First-principles data

Cu(111) on top of MoSi-terminated A15-type Mo3Si(001)
functional: r2SCAN+rVV10
work of separation: 3.55 J/m²
work of adhesion (at most twice the metal's surface energy): 3.55 J/m²
contact angle: 24 degrees
spacing: 2.10 Å

Fm-3m TaN(100) on Pm-3m SrTiO3(100)
functional: r2SCAN+rVV10 with HSE06 band edges
remark: this method failed a lab check: a barrier's change between two metals on one substrate
electron barrier: 0.05 eV
hole barrier: 3.29 eV

B replacing Ge or Si at the interface of SiO2 grown on Si0.5Ge0.5(001), 1.62 x 10^14 cm^-2
functional: r²SCAN
remark: energies inside the insulator are largely the cost of charging the slab; an idealized interface; this method failed its lab check
energy relative to the main interface site (in place of Si, in the interior of Si0.5Ge0.5): 0.27 eV
energy relative to the main interface site (in place of Ge, in the interior of Si0.5Ge0.5): 0.29 eV
energy relative to the main interface site (in place of Ge, in the sixth atomic layer of Si0.5Ge0.5): 0.29 eV
energy relative to the main interface site (in place of Si, in the third atomic layer of Si0.5Ge0.5): 0.26 eV
energy relative to the main interface site (in place of Si, in the second atomic layer of Si0.5Ge0.5): 0.07 eV
energy relative to the main interface site (in place of Ge, in the second atomic layer of Si0.5Ge0.5): 0.00 eV

hexagonal Pd2Si(0001) on top of 6H SiC(0001)B
functional: r2SCAN+rVV10
shortest distance across: 1.89 Å
interface dipole: -1.29 eV

Zr0.1Ge0.9O2/4H-SiC interface
functional: r2SCAN with hybrid band edges
remark: a learned potential made the glass
hole barrier: 3.153 eV

TiPdGe on top of InP(110)
functional: r²SCAN
interface energy: 0.75 J/m²

WIr on top of AlP(001)
functional: r2SCAN with HSE06 band edges
remark: this method failed its lab check
electron barrier: 0.83 eV
hole barrier: 1.43 eV

Fe on top of AlGaN2(0001)
functional: r2SCAN with HSE06 band edges
remark: this method failed its lab check
electron barrier: 2.00 eV
hole barrier: 2.18 eV

Sb-doped NiSi(100)/Si(111) interface (Sb on Si site), 1.3 x 10^14 cm^-2
functional: HSE
remark: the contact is strongly strained; an idealized interface; the same calculation in r2SCAN failed its lab check
energy relative to the main interface site (in place of Si, in the interior of Si): 0.76 eV
energy relative to the main interface site (in place of Si, in the third atomic layer of Si): 0.24 eV
energy relative to the main interface site (in place of Si, in the first atomic layer of Si): 0.00 eV
energy relative to the main interface site (in place of Si, in the interior of NiSi): 0.78 eV

crystalline Mo3AlC4 on HfO2, interfacial oxygen 7 nm⁻²
functional: r²SCAN
remark: a learned potential made the glass; this method failed its lab check
effective work function: 4.274 eV

cubic GaAs(110)/tetragonal AgIn5Se8(001) stack
functional: r2SCAN+rVV10 with HSE06 band edges
valence offset (film less substrate): 0.30 eV
conduction offset (film less substrate): 0.42 eV

tetragonal Hf3Ge2(100) contact on orthorhombic Ta3I7(001)
functional: r2SCAN+rVV10 with HSE06 band edges
remark: this method failed a lab check: a barrier's change between two metals on one substrate
electron barrier: 0.47 eV
hole barrier: 0.77 eV